compound; case; method; In-C distance (bond that the reaction breaks) [Å]; In-C Mayer bond order (bond that the reaction breaks); H-I distance (bond that the reaction breaks) [Å]; H-I Mayer bond order (bond that the reaction breaks); In-I distance (bond that the reaction forms) [Å]; In-I Mayer bond order (bond that the reaction forms)
product complex of the gas-phase protolysis InCp + HI → InI + CpH; singlet; ωB97X-D3(BJ); 3.18; 0.24; 5.57; 0.00; 2.74; 0.90